ωB97M-V/SMD//B3LYP-D4 run on reaction of the NH2O⁻ anion with Si(OH)3–OSiH3 (model compound for SiO2) that cleaves the Si–O linkage in water, associative attack at 1 molar etchant, with 3 more water molecules included explicitly (remark: this method missed its lab check) finished: in vacuo electronic energy contribution to the free energy of activation at 25 °C = 48.3 kJ mol⁻¹, implicit solvation contribution to the free energy barrier at 25 °C = 4.2 kJ mol⁻¹, ZPE contribution to ΔG‡ at 25 °C = -2.3 kJ mol⁻¹, thermal enthalpy term ΔH‡_therm of the Gibbs energy of activation at 25 °C = -2.3 kJ mol⁻¹, entropic contribution (−TΔS‡) to the Gibbs free energy of activation at 25 °C = 8.2 kJ mol⁻¹
RPBE-D3//r2SCAN+rVV10 run on Si2H6 adsorbed on α-cristobalite SiO2(101) with 2.4 –OSi(CH3)3 and 2.4 –OH per nm², non-dissociative adsorption, θ = 0.61 nm⁻² (remark: not checked against measurements; one of several forms of this termination) finished: electronic adsorption energy ΔE_ads, exothermic negative = -0.32 eV
r²SCAN run on amorphous InGaZnO4 of low density (5.53 g/cm³), O atom (bonded to 2 In, 1 Ga and 1 Zn at 1.85 to 2.39 Å), defect-free, quenched sample 4 (remark: such values missed their lab check; a learned potential made the glass) finished: C_Q(¹⁷O) = -3.33 MHz, EFG asymmetry parameter η = 0.66
r²SCAN run on beta-Si3N4 [P63/m], Se on N's site, charge -3, on the N site with 3 Si at 1.73 to 1.74 Å (remark: such values missed their lab check) finished: ΔE_B(N 1s) relative to the perfect crystal (initial state, mean of 2 atoms 2.6 Å from the defect centre) = -1.78 eV, ΔE_B(N 1s) relative to the perfect crystal (initial state, mean of 2 atoms 2.7 Å from the defect centre) = -2.19 eV, initial-state N 1s core-level binding energy shift relative to the pristine crystal, averaged over 2 atoms at 3.3 Å from the defect center (lower value of 2 inequivalent site types at that distance) = -1.78 eV, initial-state chemical shift of the nitrogen 1s binding energy, referenced to the perfect lattice, for the atom with the higher value of 2 distinct kinds lying 3.3 Å from the centre of the defect = -1.58 eV, ΔE_B(N 1s) relative to the perfect crystal (initial state, mean of 2 atoms 3.5 Å from the defect centre) = -1.43 eV, ΔE_B(N 1s) relative to the perfect crystal (initial state, mean of 2 atoms 3.6 Å from the defect centre) = -1.34 eV